Simulation summary

crystal; space group; case; functional; remark; result
cubic BP; -; Hf substitutional on B (Hf_B); DFT (r2SCAN); -; "net atomic charge of Hf from Bader analysis, defect charge state +1 1.67 e; net atomic charge of Hf from Bader analysis, defect charge state 0 1.61 e"
fluorinated (-111)-oriented slab of monoclinic HfO2 with 18.3 × 10¹⁴ fluorine atoms per cm²; -; top Hf atom (originally bonded to already come out onto the surface, 6.3 Å from its site, and has 6 F) carrying 1 CF3COO (the surface has 1 F fewer), surface: rebuilt, cell area: 1.31 nm²; r2SCAN+rVV10; "the surface has many rebuilt forms, and lower ones may exist; the surface is metastable, as it has a lower form"; "net Bader charge on the Hf atom 2.86 e; net Bader charge of all ligands -0.73 e; outward atomic displacement of Hf -0.10 angstrom; shortest bond distance from the Hf atom to the surface 2.10 angstrom; no. of Hf-surface bonds left 3"
fluorinated (-111)-oriented slab of monoclinic HfO2 with 18.3 × 10¹⁴ fluorine atoms per cm²; -; top Hf atom (originally bonded to already come out onto the surface, 6.3 Å from its site, and has 6 F) carrying 2 H (the surface has 2 F fewer), surface: rebuilt, cell area: 1.31 nm²; r2SCAN+rVV10; "the surface has many rebuilt forms, and lower ones may exist; the surface is metastable, as it has a lower form"; "net Bader charge on the Hf atom 2.77 e; net Bader charge of all ligands -1.15 e; outward atomic displacement of Hf -1.36 angstrom; shortest bond distance from the Hf atom to the surface 2.05 angstrom; no. of Hf-surface bonds left 3"
amorphous HfF4; -; top Hf atom (originally bonded to 6 F) carrying 1 OCH3 (the surface has 1 F fewer), 1.39 nm² cell; r2SCAN+rVV10; one site of one small amorphous model; "net Bader charge on the Hf atom 2.82 e; net Bader charge of all ligands -0.54 e; outward atomic displacement of Hf 0.02 angstrom; shortest bond distance from the Hf atom to the surface 2.09 angstrom; no. of Hf-surface bonds left 4"
amorphous form of HfOF2; -; top Hf atom (originally bonded to 6 F) carrying 3 Br (the surface has 3 F fewer), 1.39 nm² surface cell; r2SCAN+rVV10; "a state may be metastable; one site of one small amorphous model"; "net Bader charge on the Hf atom 2.58 e; net Bader charge of all ligands -1.75 e; outward atomic displacement of Hf 0.00 angstrom; shortest bond distance from the Hf atom to the surface 1.97 angstrom; no. of Hf-surface bonds left 3"
Aurivillius-phase Bi2O9SrTa2; Cmc21; Hf substitutional on Bi (Hf_Bi); DFT (r2SCAN); -; net atomic charge of Hf from Bader analysis, defect charge state +1 2.71 e
cubic MgO; Fm-3m; Hf substitutional on Mg (Hf_Mg); DFT (r2SCAN); -; "net atomic charge of Hf from Bader analysis, defect charge state +2 2.63 e; net atomic charge of Hf from Bader analysis, defect charge state +1 2.08 e; net atomic charge of Hf from Bader analysis, defect charge state 0 1.53 e"
α-GeTe; -; Hf substitutional on Ge (Hf_Ge); r2SCAN+rVV10; -; net atomic charge of Hf from Bader analysis, defect charge state +2 1.81 e